Computed values

With r2SCAN, we obtain for Am₃O₄Br [No. 63] an effective density of valence states at 300 K of 1.1e+21 per cm³, a distance to the next valence band of its spin of 0.00 eV and a distance to the valence top of the other spin of 2.61 eV. Calculations on Y₄Fe₂InGe₄ [No. 12] with r2SCAN yield an elastic constant (C11) of 167 GPa, an elastic constant (C12) of 60.7 GPa, an elastic constant (C13) of 20.6 GPa, an elastic constant (C22) of 145 GPa, an elastic constant (C23) of 73.0 GPa and an elastic constant (C33) of 158 GPa. With r2SCAN, we obtain for FeRh₂Pt [No. 25] a reflectance (450 nm) of 72 %, a reflectance (550 nm) of 72 %, a reflectance (633 nm) of 73 % and a reflectance (650 nm) of 73 %. Calculations on TcBe₂₂ [No. 227] with r2SCAN yield a mean Bader charge (Tc) of -6.83 e. Calculations on Ba₃Y₂OsO₉ [No. 164] with HSE06 yield a theoretical least direct gap of 1.16 eV. With r2SCAN, we obtain for SrCaMg₂Si₂ [No. 164] a colour CIELAB (L*) of 78, a colour CIELAB (a*) of -1, a colour CIELAB (b*) of 4 and a colour CIELAB (C*) of 4. With r2SCAN+rVV10, we obtain for Rb₂AuTaS₄ [No. 70] a field gradient Vzz (Rb) of 3.37 ×10²¹ V/m², a field gradient's asymmetry (Rb) of 0.95, a quadrupole coupling size (Rb) of 10.9 MHz, a highest NQR line (Rb) of 6.20 MHz, a field gradient Vzz (Ta) of -5.07 ×10²¹ V/m² and a field gradient's asymmetry (Ta) of 0.78. With r2SCAN, we obtain for CuMnPtO₆ [No. 163] a formation energy of -0.94 eV/atom.